First-principles data

[r2SCAN+rVV10] K2NbSe3 [C2/m]: crystallographic density D_x = 4.15 g cm⁻³, energy above the convex hull of competing phases = 121 meV atom⁻¹, cohesive energy (E_coh) = 3.94 eV/atom, density of states at the Fermi level = 0.45 per eV per atom
[DFT-r2SCAN] Ca2Ag2O3 [Pmm2], NSP calculation: crystallographic density D_x = 5.48 g cm⁻³, cohesive energy (E_coh) = 4.47 eV/atom, density of states at the Fermi level = 0.188 per eV per atom
[r2SCAN+rVV10] Hf2O3(TeO3) [P21/c]: crystallographic density D_x = 8.79 g cm⁻³, energy above the convex hull of competing phases = 74 meV atom⁻¹, cohesive energy (E_coh) = 6.55 eV/atom
[r2SCAN+U] RbFeO2 [P6322]: crystallographic density D_x = 4.17 g cm⁻³, energy above the convex hull of competing phases = 84 meV atom⁻¹
[DFT-r2SCAN] Nb4Fe3CoSb4 [P-43m]: crystallographic density D_x = 8.65 g cm⁻³, energy above the convex hull of competing phases = 47 meV atom⁻¹, cohesive energy (E_coh) = 4.79 eV/atom, density of states at the Fermi level = 0.57 per eV per atom
[DFT-r2SCAN] PdB3 [P-1]: crystallographic density D_x = 6.27 g cm⁻³, energy above the convex hull of competing phases = 86 meV atom⁻¹, cohesive energy (E_coh) = 5.69 eV/atom, density of states at the Fermi level = 0.12 per eV per atom
[r2SCAN+rVV10] SnNbSe4 [P63/mmc]: crystallographic density D_x = 5.50 g cm⁻³, energy above the convex hull of competing phases = 225 meV atom⁻¹, cohesive energy (E_coh) = 4.01 eV/atom, density of states at the Fermi level = 0.31 per eV per atom
[DFT-r2SCAN] LaBiO4 [P21/c]: crystallographic density D_x = 7.77 g cm⁻³, cohesive energy (E_coh) = 5.07 eV/atom